First-principles data

| Crystal | Symmetry | System | Functional | Result |
|---|---|---|---|---|
| Sn$_3$CdPb$_2$S$_6$ | No. 12 | - | GAM | theoretical band gap 0.67 eV |
| NbSn$_2$TiSe$_8$ | No. 156 | lattice parameters set to TiSn$_2$NbS$_8$ values | r2SCAN+D3(BJ) | density of states within about 0.4 eV of the Fermi level 0.258 states/eV per atom; shear modulus (Hill average) 38.29 GPa; Young's modulus (Hill average) 98.34 GPa; elastic constant C11 174.6 GPa; elastic constant C12 54.80 GPa; elastic constant C13 38.04 GPa |